Computed values

r2SCAN meta-GGA gives L12 CuNi₃(111) (8.1 Å thick film) (remark: doubtful) a total magnetic moment per atom of 0.47 μB per atom.
RPBE gives the (110) surface of Heusler MnNi2Sb [Fm-3m] (8.4 Å film) a total magnetic moment per atom of 1.11 μB per atom.
DFT-LDA gives cubic Mn₃Al(110) [Fm-3m] (8.1 Å thick film) (remark: not the ground state; doubtful: the cells may be in different spin or electronic states, so their differences needn't come from the stated change) a total magnetic moment per atom of 0.71 μB per atom.
DFT-LDA predicts that the (11-20) surface of CoAl2 [P-3m1] (4.1 Å film) has a total magnetic moment per atom of 0.27 μB per atom.